According to r2SCAN, the (V_P + Si_In) complex in zinc blende indium phosphide [F-43m, No. 216] (charge 0, Cs symmetry, local vibrational mode: the 5th highest of 6, in a phonon gap) (remark: its lab check passed, but had no case like this) has a harmonic wavenumber of 193 cm-1 and a harmonic wavenumber (³⁰Si in place of ²⁸Si at the defect's Si) of 191 cm-1. According to r2SCAN, F at a vacancy of Ni near Ni on Al's site in Ni2Al3 [P-3m1, No. 164] (substituting one 2d Al atom) (remark: another form has nearly the same energy) has a distance from the F defect atom to the nearest Ni site of the perfect lattice of 1.08 Å. According to DD-r2SCAN, the (H_i + Mg_Si) complex in beta-silicon nitride (global-minimum configuration found for each charge state) (remark: the pair may not be bound; not checked against measurements) has a transition level above valence band (-1/-3) of 5.29 eV, a pressure coefficient of the transition level's height above the valence band (-1/-3) of 11 meV/GPa and a pressure coefficient of the transition level's depth below the conduction band (-1/-3) of 3 meV/GPa. According to r2SCAN+rVV10, a loss peak (mostly the O-H stretch of hydrogen-bonded OH bonded to Si) in the infrared difference spectrum (after less before, reacting groups only, field normal to the surface, 20 cm-1 line width) of the step O-H* + HfCl4 → O-HfCl3* + HCl on α-quartz SiO2(10-10) with 7.6 vicinal silanols per nm² (1.3 nm² cell) (remark: not checked against measurements; the product may have lower forms) has an infrared intensity lost (per cell, as that of one line of the same height) of 1.6 km/mol. According to r2SCAN, an In atom (bonded to 5 O; to 6 O without the defect; 1.39 Å from the defect) at an O vacancy (charge +2; the missing O was bonded to 2 In and 1 Ga; nearest metals In at 1.4 Å, In at 2.5 Å, Zn at 2.9 Å, Ga at 3.0 Å and Zn at 3.3 Å) in In-Ga-Zn oxide (amorphous, 5:1:3 metal atomic ratio) (remark: not checked against measurements; a learned potential made the glass; includes a lasting rearrangement of the glass; without the cell's charged background, about 0.2 eV higher per unit of positive charge; with the core hole its sign may differ) has an initial-state In 1s binding-energy shift (relative to its element's mean in the defect-free film) of -0.14 eV and an initial-state In 1s binding-energy shift (relative to the same atom without the defect) of -0.06 eV. According to HISS, interstitial Al in wurtzite AlN [P63mc] (net spin 1 μB at charge 0 and 0 μB at charge -1, in a metastable form at charge 0) (remark: such values missed their lab check) has a relaxation energy (charge 0, from the geometry of charge -1) of 1.17 eV, a Huang Rhys factor (charge 0, from the geometry of charge -1) of 35, an effective phonon energy (charge 0, along the 0/-1 configuration coordinate) of 29 meV, a relaxation energy (charge -1, from the geometry of charge 0) of 0.97 eV, a Huang Rhys factor (charge -1, from the geometry of charge 0) of 29 and an effective phonon energy (charge -1, along the 0/-1 configuration coordinate) of 29 meV. According to r2SCAN ΔSCF on r2SCAN+rVV10 geometries, a Hf atom (bonded to 3 N, H and C, and to 3 Rh of the surface) of intact adsorbed HfCp(NMe2)3 on clean (111) surface of rhodium (coverage 1.01 × 10¹⁴ cm⁻²) (remark: its lab check passed, but had no case like this; partly dissociated, with a bond stretched by over 18%; its calibration, in a metal, may not carry over; less sure for a transition metal in a compound) has a core-level Hf 4f7/2 binding energy (from the Fermi level, calibrated to one measured line) of 15.35 eV. According to r2SCAN with semicore states, an In atom (bonded to 7 O at 2.10 to 2.52 Å) in amorphous In-Ga oxide (In:Ga = 2:1) (defect-free, quenched sample 4) (remark: such values missed their lab check, which had only other elements; a learned potential made the glass) has a quadrupole coupling C_Q of ¹¹⁵In of -244 MHz. At the RPBE on r2SCAN geometries level, Pt_i in V2AlC (vanadium aluminum carbide) [P63/mmc, No. 194] (remark: not checked against measurements) shows a solution energy (against bulk Pt) of 1.55 eV. According to r2SCAN+rVV10, (001)-oriented polar orthorhombic HfO2 (space group Pca2_1) between short-circuited titanium-terminated TiN(111) electrodes (8 cation planes thick, rock-salt TiN strained to fit the film, abrupt single-domain model, polarization counted from cubic fluorite, with 1/2 O added and 1/2 H added for each outermost cation at its top interface, polarized toward the top interface) (remark: the same calculation in HSE06 missed its lab check) has an electron barrier (interface that the polarization points away from) of 1.10 eV, an electron barrier (interface that the polarization points toward) of 1.13 eV, a hole barrier (interface that the polarization points away from) of 3.87 eV and a hole barrier (interface that the polarization points toward) of 3.84 eV. According to DD-r2SCAN, Se_O in c-indium oxide (overall spin moment 1 μB when the defect charge is +1, 0 μB when it is 0) (remark: one charge is never the lowest (negative U); the host also self-traps holes; such values missed their lab check) has a vertical emission energy if radiative (hole capture at charge 0) of 0.84 eV and a vertical photoionization energy (hole release from charge +1) of 3.16 eV. At the RPBE//r2SCAN+rVV10 level, the reaction O-InEt2* + H2O → O-InEt(OH)* + C2H6 (co-reactant's ligand exchange; following O-H* + InEt3 → O-InEt2* + C2H6; the grafted In is bonded to one O and two OH of the surface) on hydroxylated β-Ga2O3(010) with a terminal-OH coverage of 5.8 per nm² and a bridging-OH coverage of 5.8 per nm² (in-plane supercell area 1.37 nm²) (remark: r2SCAN+rVV10 missed its lab check on barriers; a higher saddle may lie on the way; a lower path may exist; the saddle covers only a later part of the step) shows an activation barrier (from the adsorbed state) of 0.92 eV and a transition-state energy (relative to the separated reactants) of 0.71 eV.